First-principles data

monoclinic ordered TiReSe3.5Te0.5 (Pm, monoclinic); PBE+D3(BJ); mean distance from the Ti site to its 6 nearest neighbours 2.544 Å
Cs2SnSiO4 (P-3m1); DFT (LDA); density of states within about 0.2 eV of the Fermi level 0.365 states/eV per atom